Computed values

HfNiSi2 (100) in P4/nmm, film thickness 11.0 Å
functional: HSE06
N(E) within ~0.2 eV of E_F: 0.353 states/eV per atom

SrNi2Sb2 in P4/nmm, (100) surface, 4.5 Å film
functional: PBEsol
N(E) within ~0.2 eV of E_F: 0.778 states/eV per atom

NbPdZn2, (110)-oriented film, slab thickness of about 8 Å, surface indexed in the ordered cell
functional: BLYP
N(E) within ~0.2 eV of E_F: 0.682 states/eV per atom

Y4IrAg3 (110) in P4/mmm, film thickness 12.4 Å
functional: r2SCAN+rVV10
remark: doubtful
N(E) within ~0.2 eV of E_F: 0.685 states/eV per atom